DFT results

According to PBEsol on HSE06 geometries, the complex formed by a substitutional Au dopant and a substitutional In dopant in diamond cubic elemental silicon (charge -1, spin 1/2, about Cs symmetry, nucleus: Si with 4 Si at 2.32 to 2.36 Å, 4.7 Å from the atom with the most spin, mean of 2 alike) (remark: the isotropic part lacks core polarization) has an isotropic ²⁹Si hyperfine coupling a of -14.5 MHz and an axial ²⁹Si hyperfine coupling b (A∥ = a + 2b) of -2.23 MHz.
According to r2SCAN on HSE06 geometries, the complex formed by vanadium replacing Si and a H interstitial in 4H-carborundum (4H polytype, charge -2, spin 1, on the quasi-cubic site of Si, about Cs symmetry, nucleus: Si with 4 C at 1.83 to 1.93 Å and 1 H at 1.87 Å, 2.94 Å from the atom with the most spin, mean of 2 alike) (remark: the isotropic part lacks core polarization) has an isotropic ²⁹Si hyperfine coupling a of -21.1 MHz and an axial ²⁹Si hyperfine coupling b (A∥ = a + 2b) of -0.82 MHz.